formula; symmetry; theory; remark; result
Y3GeN2; P63/mmc; DFT (r2SCAN); -; "average Bader volume of Y 14.3 Å^3; average Bader volume of Ge 30.0 Å^3; average Bader volume of N 16.4 Å^3"
bismuth scandium nitride (BiSc₃N₂); No. 194; DFT (r2SCAN); -; DOS(EF) (with SOC) 0.40 per eV per atom
NdGa₃(BO₃)₄ (neodymium gallium borate); No. 155; DFT (r2SCAN); -; bulk modulus under hydrostatic loading 183 GPa
Ag3Zn; Pmmn; DFT (r2SCAN); -; "optical absorption per unit volume of a small spherical particle in water between 400 and 700 nm 20 μm²/μm³; optical absorption per unit volume of a small spherical particle in water between 700 and 1350 nm 1.0 μm²/μm³"
holmium palladium antimonide (Ho₅PdSb₂); No. 62; r2SCAN+rVV10; -; "average Bader volume of Ho 19.8 Å^3; average Bader volume of Pd 33.6 Å^3; average Bader volume of Sb 38.3 Å^3"
praseodymium manganese silicide (PrMn₂Si₂); No. 139; DFT (r2SCAN); -; electronic density of states at the Fermi level N(EF) 0.61 per eV per atom
bismuth scandium nitride (BiSc₄N₃); No. 194; DFT (r2SCAN); -; "elastic stiffness C11 287 GPa; elastic stiffness C12 94.8 GPa; elastic stiffness C13 67.7 GPa; elastic stiffness C33 256 GPa; elastic stiffness C44 75.5 GPa"
BaIn3Bi; I4mm; r2SCAN+rVV10; elastically unstable; mass density 7.09 g/cm³